Simulation summary

Q: What does r2SCAN+rVV10 give for an isolated slab with 8 metal-atom layers built from bulk P42/nmc Hf₀.₅Zr₀.₅O₂ in the (100) orientation (Miller indices referred to a 3.6 × 3.6 × 5.2 Å cell, alternating Hf and Zr planes, 3 O each replaced by 2 F per surface per 37 Å² cell) (remark: not checked against measurements; it may have no barrier to the lower form; only metastable)?
A: The average net cation charge from Bader analysis in cation layer 7, counted from the termination with the higher vacuum level is 2.71 e and the average net cation charge from Bader analysis in cation layer 8, counted from the termination with the higher vacuum level is 2.72 e.

Task: estimate the r2SCAN+rVV10 result for a slab model of the orthorhombic Pca21 HfO₂ (011) surface (free-standing, 8 cation layers) (1×2 slab, polar c axis, 3 added F⁻ at the positive face and as many F on O sites at the negative face per 74 Å² cell) (remark: not checked against measurements; it may have no barrier to the lower form; only metastable).
Answer: mean QTAIM charge of the cations in cation plane 7 from the surface at the positive end of the polarization 2.66 e and mean QTAIM charge of the cations in cation plane 8 from the surface at the positive end of the polarization 2.63 e

Q: What does r2SCAN+rVV10 give for an isolated slab with 8 metal-atom layers built from bulk P42/nmc ZrO₂ in the (112) orientation (indexed using lattice constants 3.6 × 3.6 × 5.2 Å, O-to-N exchange, 1 × (3 O out, 2 N in) per face per lateral cell of 37 Å²) (remark: not checked against measurements; it may have no barrier to the lower form; only metastable)?
A: The average net cation charge from Bader analysis in cation layer 7, counted from the termination with the higher vacuum level is 2.58 e and the average net cation charge from Bader analysis in cation layer 8, counted from the termination with the higher vacuum level is 2.46 e.